DFT results

[HSE] monoclinic HfO2 in P21/c, F on O's site next to Nb on Hf's site, charge -1, spin 1/2, on the O site with 3 Hf at a mean 2.08 Å, about C1 symmetry, nucleus: Hf with 7 O at 2.05 to 2.26 Å, 5.69 Å from the atom with the most spin (remark: hardly checked against measurements for such a metal; this charge is never the stable one; the isotropic part lacks core polarization): Hf-177 isotropic HFCC = -6.29 MHz, ¹⁷⁷Hf anisotropic hyperfine parameter b (A∥ = a + 2b) = 0.19 MHz
[DD-PBE0 on HSE06 geometries] hafnium zirconium oxide (HfZrO4) in Pc, Sc substituting for Hf neighboring Sc substituting for Hf, polar orthorhombic phase, Hf and Zr in alternate (001) planes, charge -1, spin 1/2, about C1 symmetry, nucleus: Hf with 7 O at 2.03 to 2.28 Å, 4.67 Å from the atom with the most spin (remark: this charge is never the stable one; the isotropic part lacks core polarization): Hf-177 isotropic HFCC = 4.82 MHz, ¹⁷⁷Hf anisotropic hyperfine parameter b (A∥ = a + 2b) = 1.16 MHz